Simulation summary

Task: estimate the r2SCAN+rVV10 result for Ge5Te4Se in I4/mmm.
Answer: formation energy -0.03 eV atom⁻¹

Task: estimate the r2SCAN+rVV10 result for the Rh (001)/La₂SiO₅ (−101) interface (remark: this method failed a lab check: a work of adhesion's change between two substrates).
Answer: interfacial work of separation 1.39 J/m2, work of adhesion (lesser of the work of separation and twice the metal surface energy) 1.39 J/m2 and contact angle 123 degrees

Task: estimate the r2SCAN+rVV10 with HSE06 band edges result for Pm-3m LaAlO3(110) on Fd-3m Si(100), fit 3.
Answer: barrier height for holes going from LaAlO₃ to Si -3.60 eV and barrier height for electrons going from Si to LaAlO₃ 0.153 eV
Experiment gives the interface of LaAlO3 with Si a conduction band offset of 2.4 eV (LaAlO3's edge is the higher). Experiment gives the interface of Si with LaAlO3 a valence band offset of 3.2 eV (in size, film, XPS).

Q: What does r2SCAN+rVV10 with HSE06 band edges give for a film of cubic NbN (100) on hexagonal CdSe (10-10) (remark: this method failed a lab check: a barrier's change between two metals on one substrate)?
A: The barrier height Φ_Bn is -0.130 eV and the barrier height Φ_Bp is 1.59 eV.

Q: What does r2SCAN+rVV10 with HSE06 band edges give for a film of pyrite-type PdAs₂ (110) on cubic Ag₂O (110) (remark: this method failed a lab check: a barrier's change between two metals on one substrate)?
A: The barrier height Φ_Bn is 0.175 eV and the barrier height Φ_Bp is 0.856 eV.

Task: estimate the r2SCAN+rVV10 result for P63/mmc BN(0001) on P42/mnm GeO2(110).
Answer: interfacial work of separation 0.342 J/m2, d_min (film–substrate) 2.63 Å and interfacial dipole -0.0549 eV

Q: What does r2SCAN+rVV10 give for Fm-3m Rh(100) on R-3m RbLaO2(10-14)?
A: The d_min (film–substrate) is 2.07 Å and the interfacial dipole is 3.15 eV.

Q: What does r2SCAN+rVV10 give for tetragonal CuAlS₂ (101) deposited on HfO₂ (011) [Pbca]?
A: The interfacial work of separation is 1.96 J/m2, the d_min (film–substrate) is 1.86 Å and the interfacial dipole is 2.00 eV.

Task: estimate the r2SCAN+rVV10 with HSE06 band edges result for orthorhombic GeAsSe (001) on a C-type Lu₂O₃ (100) substrate.
Answer: barrier height for holes going from GeAsSe to Lu₂O₃ 2.70 eV and barrier height for electrons going from Lu₂O₃ to GeAsSe -0.734 eV

Task: estimate the HSE06+SOC result for In0.125Al0.8125Ga0.0625As0.0625P0.9375/In0.0625Al0.625Ga0.3125As on In0.5625Al0.4375P(001).
Answer: barrier height for electrons going from In₀.₁₂₅Al₀.₈₁₂₅Ga₀.₀₆₂₅As₀.₀₆₂₅P₀.₉₃₇₅ to In₀.₀₆₂₅Al₀.₆₂₅Ga₀.₃₁₂₅As 0.498 eV, barrier height for holes going from In₀.₁₂₅Al₀.₈₁₂₅Ga₀.₀₆₂₅As₀.₀₆₂₅P₀.₉₃₇₅ to In₀.₀₆₂₅Al₀.₆₂₅Ga₀.₃₁₂₅As -0.406 eV, theoretical E_g(In₀.₁₂₅Al₀.₈₁₂₅Ga₀.₀₆₂₅As₀.₀₆₂₅P₀.₉₃₇₅) 1.83 eV and theoretical E_g(In₀.₀₆₂₅Al₀.₆₂₅Ga₀.₃₁₂₅As) 1.92 eV

Q: What does r2SCAN+rVV10 give for fcc Pt (100) deposited on B2 YAg (100), lattice match 3?
A: The interfacial work of separation is 5.18 J/m2, the d_min (film–substrate) is 2.59 Å and the work function difference (Pt minus YAg) is 2.42 eV.

Q: What does r2SCAN+rVV10 give for hexagonal BaAgSb (0001) deposited on cubic CdTe (111)B, lattice match 3?
A: The interfacial work of separation is 1.28 J/m2, the d_min (film–substrate) is 2.86 Å and the interfacial dipole is -2.12 eV.

Q: What does r2SCAN+rVV10 give for cubic CdTe (110) deposited on trigonal MgBr₂ (0001)?
A: The interfacial work of separation is 0.132 J/m2, the d_min (film–substrate) is 3.70 Å and the interfacial dipole is 0.0827 eV.

Q: What does r2SCAN+rVV10 give for cubic KBr (110) deposited on cubic SrTiO₃ (110)?
A: The interfacial work of separation is 0.597 J/m2, the d_min (film–substrate) is 2.60 Å and the interfacial dipole is -0.418 eV.

Q: What does r2SCAN+rVV10 give for hexagonal LiPd (10-10) deposited on orthorhombic Ir₃Si₄ (100)?
A: The interfacial work of separation is 3.37 J/m2, the d_min (film–substrate) is 2.32 Å and the work function difference (LiPd minus Ir₃Si₄) is -0.0786 eV.

Q: What does r2SCAN+rVV10 with HSE06 band edges give for I-42d CuAlSe2(103) on I-42d CuGaS2(103), fit 3?
A: The barrier height for holes going from CuAlSe₂ to CuGaS₂ is 0.0850 eV and the barrier height for electrons going from CuGaS₂ to CuAlSe₂ is 0.211 eV.

Q: What does r2SCAN with hybrid band edges give for amorphous Y0.7P0.3O1.8 on 4H-SiC (remark: a learned potential made the glass; this method failed a lab check: barrier for electrons)?
A: The barrier height for electrons going from 4H-SiC to Y₀.₇P₀.₃O₁.₈ is 1.64 eV.

Task: estimate the r2SCAN result for the (10-11) surface of Ti3V2Ge3 in P63/mcm.
Answer: electron work function 3.83 eV

Task: estimate the r2SCAN+rVV10 with HSE06 band edges result for α-GaGeTe (0001) on a cubic CdS (111)B substrate, lattice match 2.
Answer: barrier height for holes going from GaGeTe to CdS 0.773 eV and barrier height for electrons going from CdS to GaGeTe -0.533 eV

Task: estimate the r2SCAN+rVV10 with HSE06 band edges result for a film of α-Ta (110) on rhombohedral Ba₃As₂O₈ (01-12) (remark: this method failed a lab check: a barrier's change between two metals on one substrate).
Answer: barrier height Φ_Bn 1.53 eV and barrier height Φ_Bp 4.74 eV

Q: What does r2SCAN+rVV10 give for AlB2-type YbSi₂ (11-21) deposited on oP₁₀-CrB₄ (100)?
A: The interfacial work of separation is 3.96 J/m2, the d_min (film–substrate) is 2.16 Å and the work function difference (YbSi₂ minus CrB₄) is 0.354 eV.

Task: estimate the r2SCAN+rVV10 result for cubic CuI (110) deposited on hexagonal MoTe₂ (0001).
Answer: interfacial work of separation 0.193 J/m2, d_min (film–substrate) 3.79 Å and interfacial dipole -0.161 eV

Q: What does r2SCAN with HSE06 band edges give for the Tm/GaSb (110) interface (remark: this method failed a lab check: a barrier's change between two contacts on one III–V crystal; this method failed a lab check: a barrier's change between two nitrides or other such compounds on Si or Ge; 4f levels left out)?
A: The barrier height Φ_Bn is 0.203 eV and the barrier height Φ_Bp is 0.335 eV.

Task: estimate the r2SCAN+rVV10 result for Fm-3m TiN(100) on Fm-3m Tl2PtCl6(100) (remark: this method failed a lab check: work of separation).
Answer: interfacial work of separation 0.521 J/m2

Task: estimate the r2SCAN result for the Mo/In₂AsP (001) interface.
Answer: specific interfacial energy 0.690 J/m2

Q: What does r2SCAN+rVV10 with HSE06 band edges give for tetragonal Rb₂HgO₂ (001) on a hexagonal Li₃P (10-11) substrate, lattice match 3?
A: The barrier height for holes going from Rb₂HgO₂ to Li₃P is -2.90 eV and the barrier height for electrons going from Li₃P to Rb₂HgO₂ is -0.788 eV.

Q: What does r2SCAN give for orthorhombic ScSe₅ in Cmcm?
A: The D_calc is 4.52 g/cm^3, the energy above the convex hull of competing phases is 130 meV/atom, the cohesive energy per atom is 3.47 eV atom⁻¹ and the DOS at E_F is 0.23 per eV per atom.

Q: What does r2SCAN+rVV10 give for P4/nmm CaHBr(001) on Imma Zn2SnO4(001) [spinel (100)]?
A: The interfacial work of separation is 0.368 J/m2, the d_min (film–substrate) is 2.63 Å and the interfacial dipole is -0.595 eV.

Q: What does r2SCAN+rVV10 with HSE06 band edges give for cubic K₂PtCl₆ (110) on a cubic Si (110) substrate, lattice match 2?
A: The barrier height for holes going from K₂PtCl₆ to Si is -1.72 eV and the barrier height for electrons going from Si to K₂PtCl₆ is 0.0855 eV.

Q: What does r2SCAN+rVV10 give for tetragonal InGaAs₂ (100) [zincblende (110)] deposited on trigonal CaMg₂Bi₂ (0001)?
A: The interfacial work of separation is 0.800 J/m2, the d_min (film–substrate) is 2.57 Å and the interfacial dipole is 0.885 eV.

Task: estimate the r2SCAN+rVV10 result for cubic NbN (100) deposited on cubic LaAlO₃ (110).
Answer: d_min (film–substrate) 2.05 Å and interfacial dipole -0.195 eV

Q: What does r2SCAN+rVV10 give for orthorhombic AlGaN₂ (010) [wurtzite (10-10)] deposited on orthorhombic Sr₃As₄ (010), lattice match 2?
A: The interfacial work of separation is 1.20 J/m2, the d_min (film–substrate) is 2.49 Å and the interfacial dipole is 1.51 eV.